According to PET-MAD-S 1.6 (machine-learned potential), a neutral Nb vacancy (V_Nb) in TiNbC in R-3m (24-atom cell, from the pure elements) has an E_f of 4.75 eV. At the HSE level, a neutral Ga vacancy (V_Ga) in Hf4GaN2 in P2_1/m (28-atom cell, from the pure elements) (remark: doubtful: it includes the strain energy of another functional's geometry) shows an E_f of 1.79 eV. According to PET-OMat-S (machine-learned potential), a neutral Sn vacancy in a sheet of Sn2PtS6 (27-atom cell, from the pure elements) has an E_f of 4.42 eV. According to rVV10, a neutral Zr-on-Pt antisite (Zr_Pt) in Zr2PtS6 in P-3m1 (36-atom cell, from the pure elements) has an E_f of -2.78 eV. At the r²SCAN level, a neutral S vacancy (V_S) (site 2 of 3) in a sheet of TiSnS3Se (36-atom cell, from the pure elements) shows an E_f of 0.37 eV. At the r²SCAN level, a neutral Be vacancy (V_Be) (next to 3 S and 1 Se) in Be2Zn3S3Se2 in R3m (40-atom cell, from the pure elements) shows an E_f of 4.04 eV. According to GGA-PBEsol, a neutral Sn-on-Zr antisite (Sn_Zr) in SnZrCl6 in R-3 (32-atom cell, from the pure elements) has an E_f of 4.45 eV. According to GGA-PBEsol, a neutral Cd vacancy (V_Cd) (site 1 of 2) in YCd2BiO6 in R3 (40-atom cell, from the pure elements) has an E_f of 5.12 eV.